{"compound": "amorphous Ga-Zn oxide (Ga:Zn = 1:5)", "system": "O atom (bonded to 4 Zn at 1.91 to 1.99 Å), defect-free, quenched sample 5", "method": "LAK on r2SCAN geometries", "remark": "such values missed their lab check; a learned potential made the glass", "C_Q(¹⁷O) [MHz]": -2.53}